| formula | space group | functional | mean atomic volume [Å^3/atom] |
|---|---|---|---|
| TbScGeSiH₂ | #38 | DFT-r2SCAN | 14 |
| BaYTa₂N₅ | #123 | HSEsol | 14 |